Calculations on TiNbRu2Al4 (P-4m2) with LAK (remark: doubtful: it includes the strain energy of another functional's geometry) yield a formation energy of -0.53 eV/atom.
With DFT-r2SCAN, we obtain for Cu3TeSe (P4mm) (1/1 superlattice) (remark: doubtful: it includes the strain energy of another functional's geometry) a formation energy of -0.11 eV/atom.
Calculations on HfZrTi2Si4 (Pm) (1/1 superlattice) with DFT-r2SCAN yield a formation energy of -0.83 eV/atom.
Calculations on In4Ga2Sb3As3 (Pmn21) (2/2 superlattice) with DFT-PBE yield a formation energy of -0.16 eV/atom.
Calculations on Zr3CN (R-3) with DFT-PBEsol yield a formation energy of -1.15 eV/atom.
With DFT-PBE, we obtain for LaScTa2O8 (Cm) (remark: doubtful: it includes the strain energy of another functional's geometry) a formation energy of -3.15 eV/atom.
Calculations on InAlAsP (Pmm2) with DFT (LDA) (remark: doubtful: it includes the strain energy of another functional's geometry) yield a formation energy of -0.34 eV/atom.
With DFT-PBEsol, we obtain for SnPbGeSi (Pmm2) (3 + 3 superlattice) a formation energy of 0.22 eV/atom.
With MACE-MPA-0 (machine-learned potential), we obtain for Ir4Pd3Au3 (Pmmn) (2/2 superlattice) a formation energy of 0.29 eV/atom.
Calculations on MgCdO2 (Cm) with MACE-MPA-0 (machine-learned potential) yield a formation energy of -1.93 eV/atom.
With SCAN, we obtain for Mo3Ir (Pm-3n) (remark: doubtful: it includes the strain energy of another functional's geometry) a formation energy of -0.13 eV/atom.
Calculations on GaAlNAs (P3m1) with DFT-PBEsol yield a formation energy of -0.26 eV/atom.
Calculations on Hf2NbNiSi4 (Pm) with DFT-PBEsol (remark: doubtful: it includes the strain energy of another functional's geometry) yield a formation energy of -0.60 eV/atom.
With DFT-PBE, we obtain for TaWMo2As2P2 (Pmm2) (2/2 superlattice) a formation energy of -0.43 eV/atom.
Calculations on LaCeCu2Sn2 (P-3m1) (1 + 1 superlattice) with DFT-r2SCAN (remark: doubtful: it includes the strain energy of another functional's geometry) yield a formation energy of -0.59 eV/atom.
With LAK, we obtain for NbWAl10 (P312) (1 + 1 superlattice) a formation energy of -0.22 eV/atom.
With PBE+D3(BJ), we obtain for a 2D form of SnSSe a formation energy of -0.37 eV/atom.
Calculations on InGaPSb (P3m1) with DFT-PBEsol yield a formation energy of -0.10 eV/atom.
With PET-OMat-S (machine-learned potential), we obtain for ordered Zr0.5Ti0.5Si (Pmc21) (4/4 superlattice) a formation energy of -0.83 eV/atom.
Calculations on ordered Na0.5Li0.5Te (P3m1) with DFT-r2SCAN yield a formation energy of -0.81 eV/atom.
Calculations on TiWCo4Al2 (P4/mmm) (1/1 superlattice) with PET-OMat-S (machine-learned potential) yield a formation energy of -0.33 eV/atom.
With DFT (LDA), we obtain for a sheet of In2GaSe4 (remark: doubtful: it includes the strain energy of another functional's geometry) a formation energy of -0.39 eV/atom.
Calculations on AuAgInSn (Pmm2) (1 + 1 superlattice) with DFT-PBE (remark: doubtful: it includes the strain energy of another functional's geometry) yield a formation energy of -0.08 eV/atom.
With PET-MAD-S 1.6 (machine-learned potential), we obtain for LiAg3 (I4/mmm) a formation energy of -0.11 eV/atom.